First-principles data

According to vdW-DF-cx, CuNi4 (I4/m, no. 87) (remark: doubtful: it includes the strain energy of another functional's geometry) has an E_form of 0.0 eV per atom. At the MS1 level, MnBiSe3 (P21/m, no. 11) shows a near-Fermi-level density of states (DOS, window half-width ≈ 0.2 eV) of 0.406 states/eV per atom, a spin polarization around the Fermi energy of 21.66 % and a maximum spin magnetic moment on a single atom of 3.473 Bohr magnetons. At the r2SCAN+D3(BJ) level, TiCu2Al (P4mm) shows a near-Fermi-level density of states (DOS, window half-width ≈ 0.4 eV) of 0.415 states/eV per atom. At the MACE-MPA-0 (machine-learned potential) level, Co10CuNi (Cm) shows a shear modulus (VRH average) of 88.30 GPa, a Young's modulus (Voigt–Reuss–Hill average) of 229.8 GPa, a Γ-point frequency of the computational cell's topmost phonon branch of 264.6 cm-1, an energy of mixing ΔE_mix (reference states: Co5Ni and Co5Cu, both in space group Amm2) of 2.439 meV/atom, a polycrystalline Poisson's ratio ν (Hill average) of 0.301 and a polycrystalline longitudinal sound velocity of 5.884 km s⁻¹.